Simulation summary

Compound	System	Theory	Remark	Result
Ni(CH2CHCH2)2(ads) → Ni(CH2CHCH2)(CH2CHCH)(ads) + H(ads) on NiSi(010) (Ni/Si termination, b < a < c)	-	harmonic transition-state theory on r²SCAN+rVV10//rev-vdW-DF2	the same calculation in rev-vdW-DF2 missed its lab check on barriers	log10 k_fwd (s⁻¹) at 200 °C 2.7; log10 k_fwd (s⁻¹) at 300 °C 4.6; log10 k_fwd (s⁻¹) at 400 °C 6.0; log10 of the reverse rate constant in s⁻¹ at 300 °C, per site at unit coverages 2.9; log10 of the reaction probability per gas-surface collision at 300 °C 0.0
H2* + O* → OH* + H* on Mo5Si3 (110), Si-terminated surface	-	harmonic transition-state theory on optB88-vdW//rev-vdW-DF2	the same calculation in rev-vdW-DF2 missed its lab check on barriers; DFT didn't follow the whole path	log10 of the forward rate constant in s⁻¹ at 200 °C, per site at unit coverages -0.8; log10 of the forward rate constant in s⁻¹ at 300 °C, per site at unit coverages 0.9; log10 of the forward rate constant in s⁻¹ at 400 °C, per site at unit coverages 2.1; log10 of the reverse rate constant in s⁻¹ at 300 °C, per site at unit coverages 3.1
dissociation of adsorbed SiH2I2 into adsorbed SiH2I and I on Mo(111)	-	harmonic transition-state theory on r²SCAN+rVV10//rev-vdW-DF2	the same calculation in rev-vdW-DF2 missed its lab check on barriers; it probably has a faster way to split; the saddle is mainly another motion than the bond's breaking; a reactant or product has no intact minimum; further bonds break past the saddle	log10 k_fwd (s⁻¹) at 200 °C 12.6; log10 k_fwd (s⁻¹) at 300 °C 12.6; log10 k_fwd (s⁻¹) at 400 °C 12.6
reaction Ru(C2H5)Cp(CO)2* + O* → Ru(C2H5)Cp(CO)* + CO2* on Ru(0001) precovered with 7.5 O per nm²	A = 1.59 nm²	harmonic transition-state theory on rev-vdW-DF2	this method missed its lab check on clean surfaces' barriers; an adsorbed state may be short-lived; the barrier may be far too high, as the path may not begin at the reactant's lowest pose; the barrier may be too low, as DFT didn't follow the whole path; may be too fast, as any rise to the separated fragments isn't counted	log10 of the forward rate constant in s⁻¹ at 200 °C, per site at unit coverages -8.1; log10 of the forward rate constant in s⁻¹ at 300 °C, per site at unit coverages -4.4; log10 of the forward rate constant in s⁻¹ at 400 °C, per site at unit coverages -1.8
the reaction Co(CH2CHCH2)(CO)3* → Co(CH2CHCH2)(CO)2* + CO* on Co/Si-terminated CoSi(100) precovered with 2.6 N(CH3)2 per nm²	1.56 nm² cell	harmonic transition-state theory on optB88-vdW//rev-vdW-DF2	the same calculation in rev-vdW-DF2 missed its lab check on clean surfaces' barriers; an adsorbed state may be short-lived; may be too fast, as any rise to the separated fragments isn't counted	log10 k_fwd (s⁻¹) at 200 °C 12.1; log10 k_fwd (s⁻¹) at 300 °C 12.4; log10 k_fwd (s⁻¹) at 400 °C 12.5
the reaction MoBr4* + SiH3* → MoBr3* + SiH3Br* on Si-terminated hexagonal MoSi2(10-11)	-	harmonic transition-state theory on optB88-vdW//rev-vdW-DF2	the same calculation in rev-vdW-DF2 missed its lab check on barriers; the surface itself rearranges; the path's real top is probably higher; only an estimate, as no saddle converged; further bonds break past the saddle	log10 of the forward rate constant in s⁻¹ at 200 °C, per site at unit coverages 5.3; log10 of the forward rate constant in s⁻¹ at 300 °C, per site at unit coverages 6.6; log10 of the forward rate constant in s⁻¹ at 400 °C, per site at unit coverages 7.5; log10 of the reverse rate constant in s⁻¹ at 300 °C, per site at unit coverages 8.6
the reaction CH2C* → CH2* + C* on Si/Ti-terminated Ti5Si3(0001)	-	harmonic transition-state theory on rev-vdW-DF2	this method missed its lab check on barriers; the program warned about an electronic state; an adsorbed atom has sunk below the surface	log10 k_fwd (s⁻¹) at 200 °C 12.3; log10 k_fwd (s⁻¹) at 300 °C 12.5; log10 k_fwd (s⁻¹) at 400 °C 12.6; log10 of the reverse rate constant in s⁻¹ at 300 °C, per site at unit coverages -10.6
elementary step H2O2* → OOH* + H* on the Ir(111) surface precovered by 2.5 Me-amd nm⁻²	1.61 nm² cell, Me-amd: N,N'-dimethylacetamidinate	harmonic transition-state theory on rev-vdW-DF2	this method missed its lab check on clean surfaces' barriers	log10 k_fwd (s⁻¹) at 200 °C 9.0; log10 k_fwd (s⁻¹) at 300 °C 9.5; log10 k_fwd (s⁻¹) at 400 °C 9.8
the reaction NH3* + O* → NH2* + OH* on Rh(100)	-	harmonic transition-state theory on r²SCAN+rVV10//rev-vdW-DF2	the same calculation in rev-vdW-DF2 missed its lab check on barriers; the barrier may be too low, as DFT didn't follow the whole path	log10 of the forward rate constant in s⁻¹ at 200 °C, per site at unit coverages 6.3; log10 of the forward rate constant in s⁻¹ at 300 °C, per site at unit coverages 7.1; log10 of the forward rate constant in s⁻¹ at 400 °C, per site at unit coverages 7.7; log10 of the reverse rate constant in s⁻¹ at 300 °C, per site at unit coverages 6.4
surface reaction Ni(tmeda)Cl2(a) + Al(CH3)3(a) → Ni(tmeda)Cl(a) + Al(CH3)3Cl(a) on a slab of Al-terminated NiAl(100)	tmeda: tetramethylethylenediamine	harmonic transition-state theory on RPBE//rev-vdW-DF2	the barrier may be far too high, as the path may not begin at the reactant's lowest pose; only an estimate, as no saddle converged	log10 of the forward rate constant in s⁻¹ at 200 °C, per site at unit coverages 7.7; log10 of the forward rate constant in s⁻¹ at 300 °C, per site at unit coverages 8.6; log10 of the forward rate constant in s⁻¹ at 400 °C, per site at unit coverages 9.3
reaction HfH(cyclo[CCHCHCHCH])Cp(NH)Cl* → HfH(cyclo[CCHCHCHCH])Cp(NH)* + Cl* on Hf/N-terminated HfN(100)	-	harmonic transition-state theory on optB88-vdW//rev-vdW-DF2	the same calculation in rev-vdW-DF2 missed its lab check on barriers	log10 k_fwd (s⁻¹) at 200 °C 10.8; log10 k_fwd (s⁻¹) at 300 °C 11.1; log10 k_fwd (s⁻¹) at 400 °C 11.3; log10 of the reverse rate constant in s⁻¹ at 300 °C, per site at unit coverages 9.3
the reaction MoO2Cl* → MoO2* + Cl* on Si-terminated Mo3Si(110) precovered with 8.9 O per nm²	1.35 nm² cell	harmonic transition-state theory on rev-vdW-DF2	this method missed its lab check on clean surfaces' barriers; the surface itself rearranges; the layer rearranges into a higher form than its reference, and a lower one may exist; the layer has a lower arrangement that the search missed	log10 k_fwd (s⁻¹) at 200 °C 2.1; log10 k_fwd (s⁻¹) at 300 °C 3.9; log10 k_fwd (s⁻¹) at 400 °C 5.1
reaction AlH(N(CH3)2)2* → Al(N(CH3)2)2* + H* on Al-terminated D023-ZrAl3(110)	-	harmonic transition-state theory on optB88-vdW//rev-vdW-DF2	the same calculation in rev-vdW-DF2 missed its lab check on barriers	log10 k_fwd (s⁻¹) at 200 °C 9.8; log10 k_fwd (s⁻¹) at 300 °C 10.5; log10 k_fwd (s⁻¹) at 400 °C 11.0; log10 of the reverse rate constant in s⁻¹ at 300 °C, per site at unit coverages 11.7; log10 of the reaction probability per gas-surface collision at 300 °C 0.0
reaction Ru(acac)2(CO)2* → Ru(acac)2(CO)* + CO* on Al-terminated RuAl(100)	acac: acetylacetonate	harmonic transition-state theory on rev-vdW-DF2	this method missed its lab check on barriers; the barrier may be far too high, as the path may not begin at the reactant's lowest pose	log10 k_fwd (s⁻¹) at 200 °C -11.5; log10 k_fwd (s⁻¹) at 300 °C -7.3; log10 k_fwd (s⁻¹) at 400 °C -4.3
Al(C2H5)3* → Al(C2H5)2* + C2H5* step on an Al-terminated θ-CuAl2(001) slab carrying 2.2 co-adsorbed hfac per nm²	1.83 nm² cell, hfac: hexafluoroacetylacetonate	harmonic transition-state theory on rev-vdW-DF2	this method missed its lab check on clean surfaces' barriers; the layer rearranges into a lower form than its reference; the barrier may be too high, as the path starts above the reactants' lowest state; the surface itself rearranges; counts from the reactant's rearranged layer; the top may be too high, as its layer is in a higher form than the reactant's; the search may have missed a lower arrangement of the layer; only an estimate, as no saddle converged; may be too fast, as any rise to the separated fragments isn't counted	log10 k_fwd (s⁻¹) at 200 °C 6.1; log10 k_fwd (s⁻¹) at 300 °C 6.9; log10 k_fwd (s⁻¹) at 400 °C 7.5
reaction Ti(N(CH3)2)4* → Ti(N(CH3)2)3* + N(CH3)2* on Si/Ti-terminated C54-TiSi2(131) (axes a < b < c)	-	harmonic transition-state theory on r²SCAN+rVV10//rev-vdW-DF2	the same calculation in rev-vdW-DF2 missed its lab check on barriers; no saddle, as the path falls straight to the products	log10 k_fwd (s⁻¹) at 200 °C 11.9; log10 k_fwd (s⁻¹) at 300 °C 12.3; log10 k_fwd (s⁻¹) at 400 °C 12.6; log10 of the reverse rate constant in s⁻¹ at 300 °C, per site at unit coverages -4.9; log10 of the reaction probability per gas-surface collision at 300 °C 0.0
reaction H2* → 2 H* on Ni-terminated δ-Ni2Si(100) (axes b < a < c) precovered with 13.4 Si per nm²	A = 1.05 nm²	harmonic transition-state theory on RPBE//rev-vdW-DF2	-	log10 k_fwd (s⁻¹) at 200 °C 2.3; log10 k_fwd (s⁻¹) at 300 °C 3.6; log10 k_fwd (s⁻¹) at 400 °C 4.5; log10 of the reaction probability per gas-surface collision at 300 °C -8.9